{"compound": "ScTaC", "space_group": "R-3m", "method": "r2SCAN", "formation enthalpy [eV atom⁻¹]": -0.5}
{"compound": "Ag6Au17Ni", "space_group": "P-62m", "method": "r2SCAN", "theoretical density [g/cm³]": 16.30, "energy relative to competing phases [meV per atom]": 36, "cohesive energy [eV atom⁻¹]": 3.36, "electronic density of states at the Fermi level N(EF) [per eV per atom]": 0.32}